DFT results

ε-Ti2N (space group P42/mnm) (-3% biaxial strain in the (110) plane, other dimensions held) was studied in DFT-PBEsol, where its average nearest-neighbor distance ⟨d$_{NN}$⟩ equals 2.007 Å, its min. Ti–1NN distance equals 1.993 Å and its first-shell Ti bond distance (max.) equals 2.048 Å.

barium copper arsenide (BaCu$_2$As$_2$) (space group P4/nmm) (+2.4% shear strain between [001] and [100]) was studied in DFT-r2SCAN, where its average nearest-neighbor distance ⟨d$_{NN}$⟩ equals 2.668 Å, its min. Cu–1NN distance equals 2.492 Å and its first-shell Cu bond distance (max.) equals 2.593 Å.

Within DFT-r2SCAN, magnesium zinc sulfide (MgZnS$_2$) (space group Pna2$_1$) (+1% biaxial strain in the (001) plane, other dimensions held) is found to have an average nearest-neighbor distance ⟨d$_{NN}$⟩ of 2.380 Å, a min. Mg–1NN distance of 2.456 Å and a first-shell Mg bond distance (max.) of 2.470 Å.

Within DFT-r2SCAN, MgP2 (space group Pna21) (on the lattice of HgP2) is found to have an average nearest-neighbor distance ⟨d$_{NN}$⟩ of 2.293 Å and a mean distance between the magnesium site and the 4 closest atoms of 2.573 Å.

Within DFT-r2SCAN, cesium lithium zinc fluoride (CsLiZnF$_6$) (space group P312) (on the lattice of CsLiHgF6) is found to have an average nearest-neighbor distance ⟨d$_{NN}$⟩ of 2.051 Å and a mean distance between the zinc site and the 6 closest atoms of 1.901 Å.

Within DFT-r2SCAN, Mg3N2 (space group R-3c) (+1% uniaxial strain along [0001], other dimensions held) is found to have an average nearest-neighbor distance ⟨d$_{NN}$⟩ of 2.092 Å, a min. Mg–1NN distance of 2.092 Å and a first-shell Mg bond distance (max.) of 2.203 Å.

monoclinic Cu2GeS3 (space group Cc) (+1.5% biaxial strain in the (010) plane, other dimensions held) was studied in DFT-r2SCAN, where its average nearest-neighbor distance ⟨d$_{NN}$⟩ equals 2.265 Å, its min. S–1NN distance equals 2.223 Å and its first-shell S bond distance (max.) equals 2.383 Å.

Within DFT-r2SCAN, intermetallic Mo$_2$Ru$_4$AgAl (space group R$\bar{3}$m) (-3.6% uniaxial strain along [0001], other dimensions held) is found to have an average nearest-neighbor distance ⟨d$_{NN}$⟩ of 2.512 Å, a min. Mo–1NN distance of 2.521 Å and a first-shell Mo bond distance (max.) of 3.060 Å.

CNVZr (space group R$\bar{3}$m) (on the lattice of VTiCN) was studied in DFT-PBEsol, where its average nearest-neighbor distance ⟨d$_{NN}$⟩ equals 2.063 Å and its mean distance between the zirconium site and the 6 closest atoms equals 2.168 Å.

Eu₂Fe₄AsP₃ (space group Amm2) (cell parameters taken from Eu₂Pd₄AsP₃) was studied in DFT-PBEsol, where its average nearest-neighbor distance ⟨d$_{NN}$⟩ equals 2.469 Å and its mean distance between the iron site and the 4 closest atoms equals 2.312 Å.

Within r2SCAN+D3(BJ), indium nitride (In$_5$N$_4$) (space group R$\bar{3}$m) (on the lattice of Sc5N4) is found to have an average nearest-neighbor distance ⟨d$_{NN}$⟩ of 2.272 Å and an average first-shell bond length around the In site of 2.273 Å.

Within DFT-r2SCAN, silver bismuth telluride (Ag$_3$BiTe$_4$) (space group I4/mmm) (on the lattice of In3BiTe4) is found to have an average nearest-neighbor distance ⟨d$_{NN}$⟩ of 3.153 Å and a mean distance between the silver site and the 6 closest atoms of 3.163 Å.

Within DFT-r2SCAN, stannite Cu2HgGeS4 (space group I-42m) (+3.38% shear strain between [001] and [110]) is found to have an average nearest-neighbor distance ⟨d$_{NN}$⟩ of 2.302 Å, a min. S–1NN distance of 2.249 Å and a first-shell S bond distance (max.) of 2.584 Å.

Within DFT-r2SCAN, indium gold iodide (InAuI$_2$) (space group C2/m) (+1% uniaxial strain along [100], other dimensions held) is found to have an average nearest-neighbor distance ⟨d$_{NN}$⟩ of 2.687 Å, a min. Au–1NN distance of 2.602 Å and a first-shell Au bond distance (max.) of 2.944 Å.

strontium indium oxide (Sr$_3$In$_2$O$_6$) (space group I4/mmm) (on the lattice of Sr3Ga2O6) was studied in DFT-HSE06, where its average nearest-neighbor distance ⟨d$_{NN}$⟩ equals 2.100 Å and its mean distance between the indium site and the 5 closest atoms equals 1.998 Å.

Within DFT-r2SCAN, intermetallic HfScZn$_2$ (space group Fm$\bar{3}$m) (on the lattice of HfTiZn2) is found to have an average nearest-neighbor distance ⟨d$_{NN}$⟩ of 2.776 Å and a mean distance between the scandium site and the 8 closest atoms of 2.776 Å.

Within DFT-r2SCAN, BaRh2GeAs (space group I4mm) (+3% biaxial strain in the (001) plane, other dimensions held) is found to have an average nearest-neighbor distance ⟨d$_{NN}$⟩ of 2.674 Å, a min. Ba–1NN distance of 3.528 Å and a first-shell Ba bond distance (max.) of 4.218 Å.

HgSe$_4$SiTl$_2$ (space group I$\bar{4}$2m) (+1.2% shear strain between [110] and [001]) was studied in DFT-HSE06, where its average nearest-neighbor distance ⟨d$_{NN}$⟩ equals 2.612 Å, its min. Tl–1NN distance equals 3.360 Å and its first-shell Tl bond distance (max.) equals 4.091 Å.

FMgO$_2$Sb (space group P2$_1$/m) (+2% uniaxial strain along [001], other dimensions held) was studied in r2SCAN+rVV10, where its average nearest-neighbor distance ⟨d$_{NN}$⟩ equals 1.971 Å, its min. Mg–1NN distance equals 1.885 Å and its first-shell Mg bond distance (max.) equals 2.185 Å.

La$_2$STe (space group R3m) (on the lattice of Y2TeS) was studied in DFT-r2SCAN, where its average nearest-neighbor distance ⟨d$_{NN}$⟩ equals 2.850 Å and its average first-shell bond length around the La site equals 2.883 Å.

strontium tin fluoride (SrSnF$_6$) (space group R$\bar{3}$) (on the lattice of BaSnF6) was studied in DFT-r2SCAN, where its average nearest-neighbor distance ⟨d$_{NN}$⟩ equals 2.075 Å and its mean distance between the strontium site and the 12 closest atoms equals 2.823 Å.

Within DFT-r2SCAN, BGaInP$_3$ (space group P6$_3$mc) (-3% biaxial strain in the (0001) plane, other dimensions held) is found to have an average nearest-neighbor distance ⟨d$_{NN}$⟩ of 2.181 Å, a min. Ga–1NN distance of 2.277 Å and a first-shell Ga bond distance (max.) of 2.280 Å.

barium strontium platinum silicide (BaSrPtSi) (space group R3m) (on the lattice of BaSrPtGe) was studied in DFT-r2SCAN, where its average nearest-neighbor distance ⟨d$_{NN}$⟩ equals 2.918 Å and its mean distance between the silicon site and the 3 closest atoms equals 2.564 Å.

Ti2InGa (space group P4/mmm) (on the lattice of Ti2InAl) was studied in DFT-r2SCAN, where its average nearest-neighbor distance ⟨d$_{NN}$⟩ equals 2.810 Å and its mean distance between the gallium site and the 12 closest atoms equals 2.819 Å.